Simulation summary

Crystal, Symmetry, Functional, Result
Zr3CP, "Cmcm, No. 63", r2SCAN, interband ε2 (0.5 eV) 34; interband ε2 (0.75 eV) 29; interband ε2 (1 eV) 32; interband ε2 (1.25 eV) 28; interband ε2 (1.5 eV) 25; interband ε2 (2 eV) 18
Zn12Cr, "I4/mmm, No. 139", r2SCAN, interband ε2 (3 eV) 18; interband ε2 (5 eV) 3.8
SbAs2P, "P4mm, No. 99", r2SCAN, interband ε2 (3 eV) 13; interband ε2 (5 eV) 5.0
Al2InRh3, "P4/mmm, No. 123", r2SCAN, interband ε2 (3 eV) 11; interband ε2 (5 eV) 5.7
RhLaSrO4, "I4mm, No. 107", r2SCAN, interband ε2 (3 eV) 1.4; interband ε2 (5 eV) 4.0
Ru5Sc6Ge, "Immm, No. 71", r2SCAN, interband ε2 (0.5 eV) 100; interband ε2 (0.75 eV) 67; interband ε2 (1 eV) 33; interband ε2 (1.25 eV) 23; interband ε2 (1.5 eV) 18; interband ε2 (2 eV) 14
Ru5NbTi4, "P4/mmm, No. 123", r2SCAN, interband ε2 (3 eV) 29; interband ε2 (5 eV) 16
La2Ni4SnP3, P-4m2, r2SCAN, interband ε2 (0.5 eV) 51; interband ε2 (0.75 eV) 32; interband ε2 (1 eV) 18; interband ε2 (1.25 eV) 18; interband ε2 (1.5 eV) 15; interband ε2 (2 eV) 15
Zn9Pd2Sr, "I41/amd, No. 141", r2SCAN, interband ε2 (3 eV) 10; interband ε2 (5 eV) 4.4
AuAgBa2, "Pmc21, No. 26", r2SCAN, interband ε2 (0.5 eV) 49; interband ε2 (0.75 eV) 37; interband ε2 (1 eV) 32; interband ε2 (1.25 eV) 22; interband ε2 (1.5 eV) 13; interband ε2 (2 eV) 9.4
HfNiPd, I4mm, r2SCAN, interband ε2 (3 eV) 12; interband ε2 (5 eV) 12
TaPtAl, I4mm, r2SCAN, interband ε2 (3 eV) 19; interband ε2 (5 eV) 14
Zn2AgPdSc4, "R-3m, No. 166", r2SCAN, interband ε2 (3 eV) 9.0; interband ε2 (5 eV) 9.1
La2Pd4SnSi3, P-4m2, r2SCAN, interband ε2 (0.5 eV) 50; interband ε2 (0.75 eV) 36; interband ε2 (1 eV) 26; interband ε2 (1.25 eV) 19; interband ε2 (1.5 eV) 14; interband ε2 (2 eV) 14
Sr2MgAg3, Cm, r2SCAN, interband ε2 (0.5 eV) 62; interband ε2 (0.75 eV) 36; interband ε2 (1 eV) 23; interband ε2 (1.25 eV) 24; interband ε2 (1.5 eV) 18; interband ε2 (2 eV) 12
Ga3In4CuBa2, "P-4m2, No. 115", r2SCAN, interband ε2 (3 eV) 15; interband ε2 (5 eV) 4.9